Computed values

formula	space group	case	functional	result
(001)-oriented Ta6Au3N2 surface	C2/m	-	r2SCAN	adsorption energy E_ads of H at the r2SCAN level -0.06 eV
Hf3SnO8	P2	-	r2SCAN	net spin moment 0.00 Bohr magnetons per atom
AcNi2B2	I4/mmm	(105) surface, no spin	PBEsol	work function Φ 2.98 eV
AlGeTe	R-3m	-	r2SCAN+D4	bulk elastic modulus 29 GPa
RuP4O11	P-1	-	r2SCAN+rVV10	modulus of elasticity in shear 34 GPa; Young's modulus of elasticity 78 GPa
NiRhBi4	P21/c	(011) surface, no spin	r2SCAN+rVV10	work function Φ 4.17 eV
Na8Ca	I4/mmm	-	r2SCAN	mean atomic volume 38.1 Å³/atom
RbInHfO4	Pm	-	r2SCAN	calculated smallest direct gap 3.65 eV